Q: What does r2SCAN give for La3CdP3Te in R3m?
A: The electronic permittivity by r2SCAN is 11.88.

Task: estimate the r²SCAN+rVV10 result for V9Te8 in P1.
Answer: elongation of the equilibrium shape 2.4, flatness of the equilibrium shape 1.02, share of the equilibrium shape on its main form of face 38 %, mean surface energy of the equilibrium shape 0.58 J/m², formation energy of a 5 nm particle -0.405 eV per atom and sphericity of the equilibrium shape 0.79